First-principles data

compound & symmetry & functional & formation energy [eV per atom] \\
\hline
monoclinic Bi$_2$AlS$_4$I & C2/m, no. 12 & optB86b-vdW & -0.64 \\
orthorhombic CoZrSi$_{2}$ & Cmcm & GGA-PBE & -0.73 \\
orthorhombic Na$_{3}$BO$_{3}$ (sodium orthoborate) & Cmc2$_{1}$ & r²SCAN & -2.14 \\
rhombohedral ZrHfMn$_{2}$O$_{6}$ & R3 & r²SCAN & -2.99 \\
tetragonal LuOF (lutetium oxyfluoride) & P4/nmm & vdW-DF-cx & -3.81 \\
monoclinic ordered In$_{1.5}$Al$_{0.5}$Te$_{3}$ & Cm & r²SCAN & -0.46 \\
monoclinic AsHBr$_{2}$ & P2$_{1}$/c & r2SCAN+D4 & -0.31 \\
h-RuZrAs & - & r2SCAN+rVV10 & -0.96 \\